DFT results

At the r²SCAN+rVV10 level, a surface As atom (bonded to 3 Ga, and to Mg of the adsorbate; 0.2 Å below the adsorbate-free surface's top heavy atom) beside intact adsorbed MgCp2 on clean GaAs(110) (coverage = 0.74/nm2) (remark: partly dissociated, with a bond stretched by over 18%) shows a shortest bond length As-Ga of 2.41 Å, a longest bond length As-Ga of 2.44 Å and a bond length As-Mg (to the adsorbate) of 2.60 Å.